Computed values

gaseous nPrCOOH, name: butyric acid
functional: binary-encounter-Bethe (BEB) theory on G0W0 levels//ωB97X-D3(BJ)
remark: not checked against measurements
electron energy at the peak of the ionization cross section: 82 eV

Al(N(CH3)2)Cl2 adsorbed on Al/Cu-terminated η2-CuAl(001) (axes b < c < a)
functional: detailed balance with unit sticking on RPBE//rev-vdW-DF2
remark: the same calculation in rev-vdW-DF2 missed its lab check on binding energies
log10 of the desorption rate constant in s⁻¹ (200 °C): 3.2
log10 of the desorption rate constant in s⁻¹ (300 °C): 5.8
log10 of the desorption rate constant in s⁻¹ (400 °C): 7.6

Ta4N3 in No. 139, substitutional Li on the Ta site, rocksalt superstructure with ordered vacancies, minimum over the inequivalent sites
functional: r2SCAN meta-GGA
remark: not checked against measurements; the ideal crystal is unstable in this method
solution energy (against bulk Li and bulk Ta): -0.72 eV

Rh at the coincidence interface of Cu(111) with β-Si3N4(0001), one solute atom per 0.50 nm², matched at 9:1 surface cells, rotated by 0°, Si3N4 strained by -0.3% and -0.3%
functional: RPBE
remark: the same calculation in r2SCAN missed its lab check; an idealized interface, with no sites tried inside the Si3N4; the conductor would break within itself first; the fracture surfaces are metastable
Rice-Wang change in the work of separation per solute atom (negative if embrittling) (solute on the Cu fracture surface): 0.34 eV

gaseous SbCl3(PMe3), name: trichloro(trimethylphosphine)antimony
functional: ωB97M-V//ωB97X-D3(BJ)
remark: not checked against measurements
vertical ionization energy: 8.82 eV
adiabatic ionization energy (the cation is in loosely held pieces): 7.71 eV
adiabatic electron affinity: 1.53 eV
anion vertical detachment energy: 2.65 eV

(100) facet of HfF4, ligand transfer F* + CH3COOH → CH3COO* + HF, which hands CH3COO to a top Hf atom (originally bonded to 6 F), 1.52 nm² surface cell
functional: HSE06-D3(BJ)//r2SCAN+rVV10
remark: not checked against measurements; the product has a lower form
reaction energy (from the separated reactants to the separated products): -0.18 eV
desorption energy of the gaseous product: 0.64 eV

the aqueous oxidation of the Si-Si bond of SiF-Si across the dimer of a nine-atom cage cut from Si(100) and capped with H (a cluster model of silicon) by HO2⁻, 3 further explicit waters, etchant at 1 mol/L, multistep oxidation
functional: ωB97M-V/SMD//B3LYP-D4
remark: this method missed its lab check
electronic energy of the intermediate relative to the separated reactants (adduct): -78.5 kJ/mol
electronic energy of the second transition state relative to the separated reactants (Si-O forms, Si-Si breaks, O-O breaks and H transfer): -52.8 kJ/mol

hydrolytic cleavage of the silicon–oxygen bond of the SiO2 model compound SiF3-OSiH3 by H2O in an aqueous medium, associative route in pure H₂O, 2 explicit waters in addition to the reactants
functional: r2SCAN-D4/SMD//B3LYP-D4
remark: this method missed its lab check
Gibbs energy of the reactant complex relative to the separated reactants (25 °C): 17.8 kJ/mol
Gibbs energy of the first intermediate relative to the separated reactants (adduct, 25 °C): 0.3 kJ/mol
Gibbs energy of the second transition state relative to the separated reactants (H transfer, 25 °C): 20.6 kJ/mol
Gibbs energy of the second intermediate relative to the separated reactants (adduct, 25 °C): 5.1 kJ/mol
Gibbs energy of the third transition state relative to the separated reactants (H transfer, 25 °C): 16.9 kJ/mol
Gibbs energy of the third intermediate relative to the separated reactants (adduct, 25 °C): 20.0 kJ/mol